DFT results

compound & space group & method & remark & Pugh's ratio B/G & longitudinal sound velocity [km s⁻¹] & transverse sound velocity [km s⁻¹] & average acoustic velocity [km s⁻¹] & θ$_{Debye}$ [K] & minimum lattice thermal conductivity κ$_{min}$ [W/(m·K)] \\
\hline
Y$_{2}$Co$_{2}$Ga & C2/c & r2SCAN & metallic, and in good metals electrons carry most of the heat & 2.58 & 4.40 & 2.22 & 2.49 & 281 & 0.70 \\